BiCu4Au8 (space group C2/m), neutral vacant Au site (Va_Au) (site 2 of 4), cell size N_atoms = 26 by DFT (r2SCAN) => D(E) averaged from about 0.4 eV below to about 0.4 eV above EF 0.344 states/eV per atom
IrSb (space group P63/mmc), Pt substituting for Ir, 1 in 24 by rMS-RPBEl => D(E) averaged from about 0.4 eV below to about 0.4 eV above EF 0.475 states/eV per atom
Sn3Zn4AuSr2 (space group C222), substitutional Ag impurity at the Zn site (Ag_Zn) (site 2 of 3), substitution level 1/12 by HISS => D(E) averaged from about 0.4 eV below to about 0.4 eV above EF 0.268 states/eV per atom
MoZr2Ti2C5 (space group R3m) by r2SCAN+D3(BJ) => D(E) averaged from about 0.4 eV below to about 0.4 eV above EF 0.240 states/eV per atom
PaP2 (space group P4/nmm) by LDA+SOC => D(E) averaged from about 0.4 eV below to about 0.4 eV above EF 0.840 states/eV per atom
ordered Ge0.5Si6.5C (space group Cm) by SG4 => D(E) averaged from about 0.4 eV below to about 0.4 eV above EF 0.129 states/eV per atom
AgMgSe2O6 (space group C2/m), substitutional Sb impurity at the Se site (Sb_Se), substitution level 1/6 by HSE03 (remark: doubtful: the average over energy may be far from the value at the Fermi level itself, and can even change the other way) => D(E) averaged from about 0.4 eV below to about 0.4 eV above EF 0.039 states/eV per atom
beta-ZrSi (space group Cmcm), Pt substituting for Si, 1 in 12 by HISS => D(E) averaged from about 0.4 eV below to about 0.4 eV above EF 0.334 states/eV per atom